* ScNi4Sb (space group F-43m): r²SCAN interband ε2 (0.5 eV) 69, interband ε2 (0.75 eV) 28, interband ε2 (1 eV) 28, interband ε2 (1.25 eV) 55, interband ε2 (1.5 eV) 42, interband ε2 (2 eV) 36
* double perovskite barium erbium niobate: r²SCAN (remark: 4f levels left out) energy above hull 0.0 meV/atom, density 7.02 g/cm³
* orthorhombic BaAlBi2 (space group Cmcm): r2SCAN+rVV10 calculated band gap 0.0 eV
* cubic Hf3NiAl2C (space group Fd-3m): r²SCAN volume 15 Å³/atom
* tetragonal Ce2CoIn8 (space group P4/mmm): r²SCAN absorption of a small sphere in water (400 to 700 nm) 15 μm²/μm³, absorption of a small sphere in water (700 to 1350 nm) 4.0 μm²/μm³
* orthorhombic PdRhTe (space group Pnma): r²SCAN states at the Fermi level per eV per atom of its element (Pd 4d) 0.33, states at the Fermi level per eV per atom of its element (Rh 4d) 0.68, states at the Fermi level per eV per atom of its element (Te 5s) 0.041, states at the Fermi level per eV per atom of its element (Te 5p) 0.39
* orthorhombic cobalt chromate (space group Cmcm): r2SCAN+U mean Bader basin volume (Co) 8.9 Å³, mean Bader basin volume (Cr) 7.2 Å³, mean Bader basin volume (O) 13.8 Å³
* monoclinic NaVCl4 (space group C2/c): r2SCAN+U+rVV10 energy above hull 32 meV/atom, density 2.51 g/cm³
* monoclinic BaCuTaS4 (space group P21/m): r2SCAN+rVV10 field gradient Vzz (Ba) 4.40 ×10²¹ V/m², field gradient's asymmetry (Ba) 0.35, quadrupole coupling size (Ba) 25.1 MHz, highest NQR line (Ba) 12.8 MHz, field gradient Vzz (Cu) -2.79 ×10²¹ V/m², field gradient's asymmetry (Cu) 0.01
* V2NiSi (space group P4/mmm): r²SCAN field gradient Vzz (V) 1.86 ×10²¹ V/m², field gradient's asymmetry (V) 0.73, quadrupole coupling size (V) 2.34 MHz, highest NQR line (V) 0.473 MHz, field gradient Vzz (Ni) -4.67 ×10²¹ V/m², field gradient's asymmetry (Ni) 0.00
* orthorhombic ThCoGa4 (space group Cmcm): r²SCAN volume 18 Å³/atom
* C6H15BrN2O4 (space group P21): r2SCAN+rVV10 shear modulus 4.8 GPa, Young's modulus 13.1 GPa, Poisson ratio 0.35, density 1.65 g/cm³, hydrostatic bulk modulus 13.5 GPa, universal anisotropy index 2.2